Simulation summary

[LAK ΔSCF on r2SCAN geometries] amorphous InGaZnO4 (cooled at 3 K/ps), O atom (neighbours Ga at 1.83 Å (which has 4 O), Zn at 1.89 Å (4 O), Ga at 2.00 Å (4 O), In at 2.65 Å (6 O); 2.06 Å from the defect) at an O vacancy (charge +2; the missing O was bonded to 2 Ga and 1 Zn; nearest metals Ga at 1.9 Å, Zn at 1.9 Å, Ga at 2.0 Å, Zn at 3.2 Å and Zn at 3.3 Å) (remark: not checked against measurements; a learned potential made the glass; without the cell's charged background, about 0.2 eV higher per unit of positive charge): core-electron binding energy shift ΔCEBE of O 1s from the O mean in the defect-free film = 0.63 eV
[rev-vdW-DF2] CH2CCHC/Ru(10-15) (remark: this method missed its lab check): reaction energy of formation from gaseous CH4 and gaseous H2 = 2.97 eV
[r2SCAN+rVV10] α-cristobalite SiO2(101) surface with 4.9 single silanol groups per nm², surface O atom (bonded to Si, and to Hf of the adsorbate; 0.3 Å below the adsorbate-free surface's top heavy atom) beside the adsorbed product of the step O-HfCl3* + H2S → O-HfCl2(SH)* + HCl (earlier: HfCl4 binds at O-H and loses Cl as HCl), areal coverage of 0.61 per square nanometer (remark: the product may have lower forms): bonded O–Si distance = 1.62 angstrom, interatomic distance of the O-Hf bond (substrate to adsorbate) = 1.92 angstrom
[RPBE-D3//r2SCAN+rVV10] SiMe3(NHSiMe3) adsorbed on amorphous HfO2 with 6.7 OH per nm², molecularly adsorbed at 0.84 per nm² (remark: not checked against measurements; one small patch, and a learned potential made the glass): E_ads (negative for stable adsorption) = -1.19 eV